According to MACE-MPA-0+D3(BJ) (machine-learned potential), Sr6PbSnO2 (space group No. 123) (remark: without LO-TO splitting) has a maximum zone-center phonon frequency (no LO-TO splitting) of 335 cm-1.
According to HSE06@PBE, rock-salt RbCl (space group Fm-3m) has a computed E_g (direct) of 6.231 eV. Experimentally, it has a band gap of 8.2 eV (rocksalt, 80 K, direct, Γ15(3/2)-Γ1 interband threshold, optical absorption).
According to DFT-LDA, ZrMoN2 (space group R-3m) (remark: doubtful: it includes the strain energy of another functional's geometry) has a ΔE_f of -1.5 eV/atom.
According to DFT (PBE), Y2GaAlN4 (space group No. 25) has a hole effective mass (harmonic mean over directions) of 0.483 m_0.
According to HSEsol, HgF2 (space group Fm-3m) has a computed E_g (direct) of 2.730 eV.
According to DFT-LDA, Sn2ZnO3 (space group Cmme) has a ΔE_f of -1.3 eV/atom.
According to DFT (PBE), MnFeNi6 (space group No. 123) (+2.4% biaxial strain parallel to (110), zero out-of-plane strain) has an avg. NN distance r_NN of 2.515 Å, a shortest Ni–neighbor distance in the first coordination shell of 2.515 Å and a d_max from Ni to its first coordination shell of 2.585 Å.
According to AM05, CoNi2Si6 (space group No. 164) has an electronic DOS in a window of about ±0.2 eV centered on the Fermi energy of 0.194 states/eV per atom.